Computed values

According to EAM (force field), Fe2Pd2Ni3 (C2/m) (+1.6% biaxial strain in the (001) plane, other dimensions held) has an energy difference ΔE with respect to the unstrained lattice of 6.423 meV per atom and an average in-plane normal stress (+ tensile, − compressive) of 4.995 GPa.